First-principles data

Formula & Space group & System & Method & Remark & Result \\
\hline
HfVS2Se2 & - & Sb substituting for Se (next to 2 Hf and 1 V) in a sheet, 1 in 12 & r²SCAN & - & density of states within about 0.4 eV of the Fermi energy 0.294 states/eV per atom; spin polarization P close to the Fermi level 94.23 %; total spin moment m$_s$ of the cell 9 μ_B; largest local magnetic moment (spin contribution) 1.667 μ_B \\
Ge$_7$Rh$_5$ & I4mm, #107 & neutral rhodium-site vacancy (V$_{\mathrm{Rh}}$) (5-fold site), 36 atoms per supercell & r²SCAN & doubtful: the average over energy may be far from the value at the Fermi level itself, and can even change the other way & density of states within about 0.4 eV of the Fermi energy 0.420 states/eV per atom \\
Al$_6$CoNi$_6$Pt$_2$Ru & Imm2, #44 & - & DFT-LDA & - & density of states within about 0.4 eV of the Fermi energy 0.641 states/eV per atom \\
YZr2Cu9 & R-3m & neutral Cu vacancy (site 3 of 3), 36-atom cell & GGA-PBEsol & doubtful: the average over energy may be far from the value at the Fermi level itself, and can even change the other way & density of states within about 0.4 eV of the Fermi energy 0.711 states/eV per atom \\
HfNi3 & Pmmn & - & r²SCAN & doubtful: the average over energy may be far from the value at the Fermi level itself, and can even change the other way & density of states within about 0.4 eV of the Fermi energy 0.602 states/eV per atom \\
Al$_2$IrLa & R3m, #160 & substitutional cobalt impurity at the iridium site (Co$_{\mathrm{Ir}}$), substitution level 1/16 & HSE & - & density of states within about 0.4 eV of the Fermi energy 0.552 states/eV per atom \\
Ti6GaSi & P-6m2 & Ge substituting for Si, 1 in 6 & GGA-PBEsol & - & density of states within about 0.4 eV of the Fermi energy 0.978 states/eV per atom \\
Al$_3$Nb$_2$Rh & P6$_3$/mmc, #194 & - & HSE12s & - & density of states within about 0.4 eV of the Fermi energy 0.502 states/eV per atom \\
Co$_2$GaV & Fm$\bar{3}$m, #225 & substitutional zinc impurity at the cobalt site (Zn$_{\mathrm{Co}}$), substitution level 1/16 & BEEF-vdW & - & density of states within about 0.4 eV of the Fermi energy 0.654 states/eV per atom; spin polarization P close to the Fermi level 43.35 %; total spin moment m$_s$ of the cell 14.99 μ_B; largest local magnetic moment (spin contribution) 1.010 μ_B \\
Sc9ZrIn2 & P4/mmm & Hf substituting for Sc (site 2 of 4), 11.1% Hf & r²SCAN & - & density of states within about 0.4 eV of the Fermi energy 1.218 states/eV per atom \\
GeNbTi & P$\bar{6}$2m, #189 & - & GGA-PBEsol & - & density of states within about 0.4 eV of the Fermi energy 0.780 states/eV per atom \\
Au$_2$PdSn$_4$ & P$\bar{1}$, #2 & - & GGA-PBEsol & - & density of states within about 0.4 eV of the Fermi energy 0.360 states/eV per atom \\
BaCu & R$\bar{3}$m, #166 & substitutional lanthanum impurity at the barium site (La$_{\mathrm{Ba}}$), substitution level 1/14 & r2SCAN+SOC & - & density of states within about 0.4 eV of the Fermi energy 0.792 states/eV per atom \\
YPd5Si & P4/mmm & Au substituting for Pd (12-fold site), 1 in 20 & rMS-RPBEl & - & density of states within about 0.4 eV of the Fermi energy 0.178 states/eV per atom \\
MgPt$_2$Sc$_2$ & P4/mbm, #127 & neutral scandium-site vacancy (V$_{\mathrm{Sc}}$), 30 atoms per supercell & optPBE-vdW & - & density of states within about 0.4 eV of the Fermi energy 0.695 states/eV per atom \\
C$_{19}$GeMo$_4$Si$_{12}$W$_4$ & R3m, #160 & - & rev-vdW-DF2 & - & density of states within about 0.4 eV of the Fermi energy 0.380 states/eV per atom \\
Nb3Mo3AgAl & R3 & - & HSEsol & - & density of states within about 0.4 eV of the Fermi energy 0.775 states/eV per atom \\
AlPt$_5$ & C2/m, #12 & substitutional zinc impurity at the platinum site (Zn$_{\mathrm{Pt}}$) (site 2 of 3), substitution level 1/30 & r2SCAN+SOC & - & density of states within about 0.4 eV of the Fermi energy 0.662 states/eV per atom \\
BaMn2PAs & I4mm & Te substituting for As, 1 in 5 & GGA-PBEsol & doubtful: it relaxed to a cell whose proportions differ from the given one's by over 8% & density of states within about 0.4 eV of the Fermi energy 0.717 states/eV per atom; spin polarization P close to the Fermi level -24.38 %; total spin moment m$_s$ of the cell 15.39 μ_B; largest local magnetic moment (spin contribution) 1.637 μ_B \\
CHf$_4$N$_4$Nb & Cm, #8 & - & MS-PBEl & - & density of states within about 0.4 eV of the Fermi energy 0.317 states/eV per atom \\
RhCu & I41/amd & neutral Cu-on-Rh antisite, 32-atom cell & r²SCAN & - & density of states within about 0.4 eV of the Fermi energy 1.089 states/eV per atom \\
HfSe$_2$Te$_2$Ti & P$\bar{3}$m1, #164 & - & HSE06+D3(BJ) & - & density of states within about 0.4 eV of the Fermi energy 0.318 states/eV per atom \\
Si2CGe & Pmc21 & - & r²SCAN & - & density of states within about 0.4 eV of the Fermi energy 0.078 states/eV per atom \\
TiIr2 & C2/m & Fe substituting for Ir (next to 7 Ir and 5 Ti), 1 in 24 & GGA-PBEsol & - & density of states within about 0.4 eV of the Fermi energy 0.636 states/eV per atom; spin polarization P close to the Fermi level -3.88 %; total spin moment m$_s$ of the cell 1.324 μ_B; largest local magnetic moment (spin contribution) 1.629 μ_B \\